Crystal; System; Theory; Remark; Result
near-interface carbon interstitial in Al2O3/4H-SiC(0001); 0.5 Å inside the a-Al2O3 layer from interface 2, the (000-1) C face of 4H-SiC, (1 C, 3 Si) bonding in the +2 charge state, (2 Al, 1 C, 1 Si) in the -4 charge state; HSE06; "one site in one model; a metastable level; includes a wider rearrangement of the stack; involves a charge that breaks a bond of the interface's own; not converged with the cell's size; this method missed its lab check"; "thermodynamic transition level ε(0/-1) relative to the 4H-SiC valence band maximum 2.05 eV; 0/-1 transition level below the CBM of 4H-SiC 1.08 eV; Et − Ev (0/-1), a-Al2O3 4.46 eV; thermodynamic transition level (0/-1), energy below the conduction band minimum of amorphous Al2O3 0.98 eV; thermodynamic transition level ε(-1/-2) relative to the 4H-SiC valence band maximum 0.93 eV; -1/-2 transition level below the CBM of 4H-SiC 2.21 eV"
interstitial C near the interface of nitrided SiO2 on the polar faces of 4H-SiC; 5.5 Å into the amorphous SiO2 from interface 1, the Si face, (0001), of 4H-SiC against nitrided SiO2, bonded to 1 O + 1 Si at charge +2, bonded to 1 O + 2 Si at charge -1; r²SCAN; "one site in one model; one charge is only metastable; includes a wider rearrangement of the stack; the defect moves or rebonds away from this site; the same calculation in HSE06 missed its lab check"; thermodynamic transition level ε(0/-1) relative to the 4H-SiC valence band maximum 2.92 eV